- U4ReOsAl6 (P-3m1), +1.5% uniaxial strain along [0001]: PBEsol a 5.192 Å, cell parameter along the c axis 9.116 Å, density 11.63 g/cc, ⟨d_NN⟩ 2.757 Å, minimum distance from Os to its nearest neighbors 2.716 Å, maximum distance from Os to its first-shell neighbors 3.024 Å
- RePt3 (P63/mmc): HSE06 E_form 0.02 eV/atom